Calculated properties

According to r2SCAN+rVV10, Hf0.5Zr0.5O2 + 12.5 at.% Ce (cation basis), orthorhombic Pbca, antipolar (film constrained in plane to the (001) net of the polar phase, biaxially strained by -2%, own lowest-energy orientation, alloy modeled by one Hf14Zr14Ce4O64 SQS) (remark: not checked against measurements) has an energy relative to the polar Pca21 film of -35.9 meV per formula unit.
According to HSE, the point defect Co_i in MgZnSe2 (P-4m2, #115) (chemically ordered alloy) has a distance from the Co atom to its nearest neighbour, Se (charge +2) of 2.43 Å and a distance from the Co atom to its nearest neighbour, Se (charge +1) of 2.33 Å.
According to rev-vdW-DF2, HfSSe (Se-Hf-S upward) on SnS2, AbC CaB stacked heterobilayer (stacking written from the bottom layer up, anion sites capitalized, lattice mismatch fully accommodated by strain) (remark: not checked against measurements; sensitive to the choice of valence shells) has an energy relative to AbC AbC stacking of 84.87 meV per unit cell and an interlayer spacing between the facing atomic planes of 3.652 Å.
According to r2SCAN+rVV10, the reaction Al-O + H2S → Al-SH + H-O of one molecule with one Al-O bond in amorphous LaAlO3 (at one 1.73 Å bond picked for a low transition state, with the attacked Al bonded to 4 O, and the leaving O to 2 Al and 1 La at angles of 114° and 138° to the bond) (remark: a learned potential made the glass; other bonds change too; the attacked bond doesn't fully break; includes a lasting rearrangement of the glass) has a zero-point correction to the transition-state energy (relative to the free gas and the empty glass) of 0.08 eV and a zero-point correction to the reaction energy (from the free gas and the empty glass) of 0.14 eV.
At the G0W0@ωB97X-D3(BJ)//ωB97X-D3(BJ) level, gaseous IrH(PF3)2 (name: hydridobis(trifluorophosphine)iridium) (remark: not checked against measurements) shows a binding energy of occupied level 1 (counted from the highest, with levels of like energy grouped) of 8.9 eV, a binding energy of occupied level 2 (counted from the highest, with levels of like energy grouped) of 9.2 eV, a binding energy of occupied level 3 (counted from the highest, with levels of like energy grouped) of 10.4 eV, a binding energy of occupied level 4 (counted from the highest, with levels of like energy grouped) of 13.0 eV, a binding energy of occupied level 5 (counted from the highest, with levels of like energy grouped) of 13.4 eV and a binding energy of occupied level 6 (counted from the highest, with levels of like energy grouped) of 15.0 eV.
At the RPBE on r2SCAN geometries level, Cd impurity in NbSi2 (P6222, #180) (Δμ_i ≤ 0 and vacancy E_f ≥ 0 as the only bounds on the rich limits, no limits from other compounds) (remark: not checked against measurements) shows an equilibrium activation energy of diffusion as an interstitial, from its most stable site (Nb-rich) of 5.01 eV and an equilibrium activation energy of diffusion as an interstitial, from its most stable site (Si-rich) of 4.22 eV.
According to HSE, a vacancy of C next to interstitial H in 4H-SiC (P63mc) (on the hexagonal site of C, net spin 0 μB at charge +3 and 1 μB at charge +2, in a metastable form at charge +3) (remark: one charge is never the lowest (negative U); one vibration describes it poorly; such values missed their lab check) has a Huang Rhys factor (charge +3, from the geometry of charge +2) of 10, an effective phonon energy (charge +3, along the +3/+2 configuration coordinate) of 57 meV, a Huang Rhys factor (charge +2, from the geometry of charge +3) of 6.0 and an effective phonon energy (charge +2, along the +3/+2 configuration coordinate) of 126 meV.
At the r²SCAN level, an O atom (bonded to 3 Ga; 3.63 Å from the defect) at interstitial H (charge -1; as a hydroxyl; nearest metals Ga at 2.4 Å, Zn at 2.5 Å, In at 2.6 Å, Zn at 2.8 Å and Zn at 2.8 Å) in amorphous InGaZnO_x (In/Ga/Zn molar ratio 1/3/2) (remark: not checked against measurements; a learned potential made the glass; metals trap two of the electrons, and in HSE06 such forms are almost never as stable as charge +1; without the cell's charged background, about 0.2 eV higher per unit of positive charge; with the core hole its sign may differ) shows an initial-state O 1s binding-energy shift (relative to its element's mean in the defect-free film) of -0.09 eV and an initial-state O 1s binding-energy shift (relative to the same atom without the defect) of 0.02 eV.
According to r2SCAN+rVV10, Ir_2 cluster on the clean m-WO3(001) surface (lowest-energy flat-lying configuration) (remark: an atom lies within the surface) has a shortest Ir-Ir distance within the cluster of 2.49 Å, a shortest distance to a surface O atom of 1.99 Å, a net Bader charge on the cluster of 1.15 e, a net Hirshfeld spin moment on the cluster of 0.9 μB and an adhesion energy against the free cluster frozen in this shape (positive if bound) of 4.78 eV.
According to r2SCAN+rVV10, the reaction Ga* + 3 F* + SiI4(g) → GaF2I(g) + SiFI3(g) at the added Ga atom (originally bonded to 6 F) on GaF3(01-12) with an extra GaF3 formula unit (periodic surface cell, 2.01 nm² in area) (remark: this method missed its lab check on which materials etch) has an overall reaction energy per atom removed of 1.78 eV.
At the r2SCAN with semicore states level, a Ga atom (bonded to 4 O at 1.82 to 1.89 Å) (the lower in coupling of 2 such) in amorphous In-Ga-Zn oxide (In:Ga:Zn = 3:2:1) (defect-free, quenched sample 5) (remark: such values missed their lab check; a learned potential made the glass) shows a quadrupole coupling C_Q of ⁷¹Ga of -22.3 MHz.
According to r2SCAN on HSE06 geometries, the point defect Hg_Si in zinc-blende SiGe (an ordered alloy, charge -1, spin 1/2, about Cs symmetry, nucleus: Ge with 3 Si at 2.37 to 2.38 Å and 1 Hg at 2.63 Å, with the most spin) (remark: sensitive to the k-mesh) has a net spin on the atom (in its Voronoi cell) of 0.263 electrons.
At the RPBE//rev-vdW-DF2 level, the splitting of surface-bound CoCl2 into surface-bound CoCl and Cl on the Co/Si-terminated (100) face of CoSi already carrying 20.5 adsorbed cobalt atoms per square nanometer (slab area 1.17 × 10⁻¹⁴ cm² per cell) (remark: this method puts whole depositions too far uphill; it may split as it lands) shows a reaction energy (each species adsorbed separately) of -0.14 eV.
At the G0W0@ωB97X-D3(BJ)//ωB97X-D3(BJ) level, gaseous TaCl3(NEtMe) (name: trichloro(ethylmethylamido)tantalum) (remark: not checked against measurements) shows a binding energy of occupied level 19 (counted from the highest, with levels of like energy grouped) of 22.2 eV, a binding energy of occupied level 20 (counted from the highest, with levels of like energy grouped) of 24.4 eV, a binding energy of occupied level 21 (counted from the highest, with levels of like energy grouped) of 24.8 eV and a binding energy of occupied level 22 (counted from the highest, with levels of like energy grouped) of 28.3 eV.
At the LAK on r2SCAN geometries level, an O atom (bonded to 3 In; 3.02 Å from the defect) at an O vacancy holding one H (charge -1; as H on metal; the missing O was bonded to 3 In and 1 Ga; nearest metals In at 1.8 Å, Ga at 1.9 Å, In at 2.4 Å, In at 2.8 Å and In at 3.4 Å) in amorphous InGaZnO_x (In/Ga/Zn molar ratio 10/1/1) (remark: such values missed their lab check; a learned potential made the glass; it may ionize in a larger cell; metals trap two of the electrons, and in HSE06 such forms are almost never as stable as charge +1) shows a quadrupole coupling C_Q of ¹⁷O of 5.39 MHz.
At the DD-PBE0 on HSE06 geometries level, the point defect Rh_Si in beta-Si3N4 (charge -1, spin 1, about C1 symmetry, nucleus: Si with 4 N at 1.66 to 1.75 Å, 3.11 Å from the atom with the most spin) shows a net spin on the atom (in its Voronoi cell) of 0.015 electrons.
At the r2SCAN ΔSCF level, a Zn atom (neighbours O at 1.93, 1.94 and 2.02 Å; H at 1.69 Å; nearest metal Zn at 2.70 Å; 1.69 Å from the defect) at an O vacancy holding one H (charge +1; as H on metal; the missing O was bonded to 1 In and 3 Zn; nearest metals Zn at 2.0 Å, Zn at 2.2 Å, In at 2.6 Å, Zn at 2.7 Å and Zn at 3.2 Å) in amorphous indium zinc oxide with an atomic In:Zn ratio of 1:5 (remark: not checked against measurements; a learned potential made the glass; without the cell's charged background, about 0.2 eV higher per unit of positive charge) shows a core-level Zn 2p binding-energy shift (relative to its element's mean in the defect-free film) of 0.09 eV.
According to r2SCAN+rVV10, a single B adatom on clean GaN(10-10) (remark: not checked against measurements; the adatom is metastable, as it's lower once it enters or rearranges the surface) has an adsorption energy from the free atom (negative if bound) of -4.905 eV.
According to TASK, substitutional C on an O site with added H near the amorphous SiO2/amorphous InGaZnO4 interface (6.4 angstroms inside the InGaZnO4 (amorphous) from interface 2) (remark: one site in one model; a metastable level in HSE06; the glass itself may hold the carrier; includes a wider rearrangement of the stack; an unsure charge correction; its depth differs with its charge; the same calculation in HSE06 missed its lab check) has a transition level above valence band of amorphous InGaZnO4 (+4/+3) of 0.67 eV.
At the r²SCAN level, the W_Hf–H_i complex in HfZrO4 (Pc, #7) (spin magnetic moments of 2 and 1 μB in charge states +1 and 0, respectively, metastable in charge state 0) (remark: from an extrapolated curve; such values missed their lab check) shows a relaxation energy (charge 0, from the geometry of charge +1) of 0.79 eV and a Huang Rhys factor (charge 0, from the geometry of charge +1) of 26.
At the r²SCAN level, the fcc Ir Σ9 (114)[1-10] symmetrical tilt grain boundary containing Ru (areal solute density 0.8 atoms/nm²) (remark: this method missed its lab check; a lower structure may exist; the solute's site lies off the boundary plane) shows a segregation energy from its most stable site in bulk Ir (negative if bound) (most stable site) of 0.00 eV.
At the HSE06 band edges on the r2SCAN+rVV10 line-up level, a shorted capacitor of polar (Pca21) Hf0.5Zr0.5O2 (111) between Ru(0001) electrodes (6 cation planes thick, ordered alloy, hcp Ru strained to fit the film, abrupt single-domain model, polarization counted from cubic fluorite, with Zr in place of all the outermost cations at its top interface, polarized away from the top interface) (remark: this method missed its lab check) shows an electron barrier (interface that the polarization points away from) of 2.25 eV, an electron barrier (interface that the polarization points toward) of 2.44 eV, a hole barrier (interface that the polarization points away from) of 3.50 eV and a hole barrier (interface that the polarization points toward) of 3.30 eV.
At the PBEsol on rescaled r2SCAN geometries level, F at a vacancy trap on the Mo sublattice of MoC (P-6m2, #187) (F at Mo vacancy, 5 Mo and 4 C neighbours, host C displaced off lattice sites, vacancy formation included, F from HF releasing H2, elemental Mo reference) (remark: not checked against measurements) shows a solution energy (without zero-point energy) of 7.48 eV and a solution energy (with zero-point energy from r2SCAN) of 7.43 eV.
At the r²SCAN level, Ti substituting for Mo at the coincidence interface of tetragonal MoSi2(110) with β-Si3N4(0001) (solute occupying the most compressed Mo site, one per 0.53 nm², surface cells matched 3:1, rotated by 29.9°, Si3N4 strained 3.1% and 2.8%) (remark: not checked against measurements; an idealized interface, with no sites tried inside the Si3N4) shows a segregation energy from a substitutional site in bulk MoSi2 (negative if bound) of 0.03 eV.
At the RPBE level, interstitial O at the metastable form of the coincidence interface of Al-terminated θ-CuAl2(001) with N-terminated WC-type TaN(0001) (one solute atom per 1.08 nm², matched at 3:15 surface cells, rotated by 15°, TaN strained by 0.1% and -3.7%) (remark: the same calculation in r2SCAN missed its lab check; an idealized interface, with no sites tried inside the TaN; the clean interface may be only metastable; a lower structure may exist; the fracture surfaces are metastable; the conductor would break within itself first) shows a Rice-Wang change in the work of separation per solute atom (negative if embrittling) (solute on the CuAl2 fracture surface) of 0.11 eV.
At the r2SCAN-D4//ωB97X-D3(BJ) level, the vapor-phase conversion of RhCl3 to Rh(CH3C(O)O)Cl2 by protonolysis with CH3C(O)OH (byproduct HCl) (remark: the same calculation in ωB97M-V missed its lab check on activation energies; a ground state's spin is unsure) shows an activation enthalpy at 298 K (from separated reactants, singlet path) of -49.3 kJ/mol.
At the LDA level, a (111) superlattice of rock-salt MgO and CaO (3 and 1 cation planes in turn, stress-free, space group R-3m, pseudocubic axes a ≤ b ≤ c) (remark: the same calculation in r2SCAN+rVV10 missed its lab check) shows a soft-mode frequency along a of 359 cm-1, a soft-mode frequency along b of 359 cm-1, a soft-mode frequency along c of 359 cm-1, a soft-mode share of the ionic permittivity along a of 0.11, a soft-mode share of the ionic permittivity along b of 0.11 and a soft-mode share of the ionic permittivity along c of 0.11.
According to rev-vdW-DF2, the reaction AlCl3* → AlCl2* + Cl* on Al/Rh-terminated RhAl(110) precovered with 15.8 Al per nm² (1.01 nm² cell) (remark: this method missed its lab check on clean surfaces' barriers; the surface itself rearranges; the clean surface's value is doubtful) has an energy of the transition state less that on the clean surface, both relative to the gas of 0.13 eV.
At the PBEsol + Landauer transport level, the Sc-doped Σ13 (431)[-111] symmetric tilt grain boundary of bcc Mo (substitutional at Mo site, 0.99 solute atoms/nm²) (remark: the same calculation in r2SCAN missed its lab check on pure metals' clean boundaries; may not be converged) shows a specific resistance added to the clean boundary's of 0.023 fΩ m², a specific resistance of 0.794 fΩ m², a mean electron reflection probability of 49.4 % and a Landauer conductance per area of 0.6216 ×10¹⁵ S/m².
According to optB86b-vdW on r2SCAN geometries, Li migration by the vacancy mechanism in IrSi (Pnma) (on Si's site, paired with a vacancy of Si, axes b < a < c) (remark: not checked against measurements) has a solute-vacancy binding energy (positive if they attract) of 0.17 eV.
At the DD-r2SCAN level, the Ge_Si–Va_O complex in quartz (SiO2) (P3221, #154) (total magnetic moment 0 μB for q = 0 and 1 μB for q = -1) (remark: the same atoms are lower as another defect; from an extrapolated curve; such barriers missed their lab check, and real ones can be far lower) shows a classical capture barrier from the configuration-coordinate curves (electron capture at charge 0) of 0.03 eV and a Marcus capture barrier (electron capture at charge 0) of 0.02 eV.
According to BEEF-vdW on rescaled rev-vdW-DF2 geometries, out-diffusion of O at the tetragonal MoSi2(110) surface terminated by both Mo and Si (O coverage 9.3 nm⁻² (5 per cell), least strongly bound atom, lowest-energy site at depth 2.15–4.3 Å → lowest-energy subsurface site at depth ≤ 2.15 Å, others stay on the surface) (remark: not checked against measurements; the saddle leads to a state with a displaced host atom; not the effective barrier, as the route passes a lower minimum that would trap the atom) has an energy of the saddle point relative to the starting site (without zero-point energy) of 0.35 eV.